When the point defect Zn_Pd (next to 2 Co and 10 Pd) in CoPd7 in Fm-3m, no. 225 (1 in 28) is calculated with DFT-PBEsol, the density of states within about 0.4 eV of the Fermi level is 1.385 states/eV per atom, the spin polarisation near the Fermi level is -40.67 %, the net spin moment of the cell is 17.18 μB and the largest spin moment on one atom is 2.190 μB.
When the point defect N_O (site 1 of 2) in La3O6Y in R-3, no. 148 (1 in 24) is calculated with DFT-HSE06, the substitution energy is 5.70 eV.
We ran BEEF-vdW on a free-standing 2D crystal of Hf3S2Se6Ta in P2/m, no. 10 (1 layer) and found that its work function is 5.20 eV.
When In2Te5 (diindium pentatelluride) in C2/m, no. 12 is calculated with rVV10 (remark: doubtful), the hole mass (harmonic mean over directions) is 0.512 m_e.
We ran DFT-PBEsol on the (100) BrF2K3 surface in Immm, no. 71 (8.5 Å film) and found that its electron affinity is 1.27 eV.
We ran DFT-r2SCAN on Sb substituting for Os in Cs2K2OsO4 in C2/m (1 in 4) and found that its lattice constant a is 9.410 Å, its lattice constant b is 6.490 Å, its lattice constant c is 6.815 Å, its mean distance from the doped site to its 4 nearest neighbours is 2.009 Å and its change in volume per atom is 2.111 %.
When the point defect Ir_Rh (site 1 of 5) in CoNi3Rh12 in P4/mmm, no. 123 (8.33% Ir) is calculated with vdW-DF, the density of states within about 0.4 eV of the Fermi level is 1.481 states/eV per atom, the spin polarisation near the Fermi level is -3.11 % and the largest spin moment on one atom is 1.616 μB.
We ran DFT-r2SCAN on Sc3Pd2In4 in P-6 and found that its density of states within about 0.4 eV of the Fermi level is 0.388 states/eV per atom.
When the point defect Hf_Ta in Mo2TaTi in P4/mmm, no. 123 (1 in 8) is calculated with DFT-HSE06, the substitution energy is 0.87 eV.
When the (001) surface of pyrite-type GeN2 in Pa-3 (4.7 Å film) is calculated with DFT-r2SCAN, the ionization energy is 5.30 eV.
We ran DFT-r2SCAN on the (010) CaIrO4 surface in P2_1/c, no. 14 (10.3 Å film) and found that its mean distance to the nearest neighbour is 1.919 Å, its distance between the film's outermost nuclei is 9.603 Å and its shortest distance between two atoms is 1.773 Å.
When the (100) NiAs-type IrSn surface (10.0 Å film) is calculated with SOGGA, the surface energy is 1.77 J/m².